{"compound": "C15H13ClNO2PSe", "space_group": "P-1, no. 2", "method": "r2SCAN+rVV10", "average QTAIM atomic volume of Cl [Å^3]": 30.8}
{"compound": "Li5 O5 Os1", "space_group": "C2/m, no. 12", "method": "r²SCAN", "average QTAIM atomic volume of Li [Å^3]": 3.1, "average QTAIM atomic volume of Os [Å^3]": 10.6, "average QTAIM atomic volume of O [Å^3]": 15.3}
{"compound": "monoclinic NbTe2", "space_group": "C2/m", "method": "r2SCAN+rVV10", "average QTAIM atomic volume of Nb [Å^3]": 15.6, "average QTAIM atomic volume of Te [Å^3]": 32.2}
{"compound": "Rh1 Si1 Ti1", "space_group": "Pnma, no. 62", "method": "r²SCAN", "average QTAIM atomic volume of Ti [Å^3]": 10.1, "average QTAIM atomic volume of Rh [Å^3]": 18.8, "average QTAIM atomic volume of Si [Å^3]": 14.0}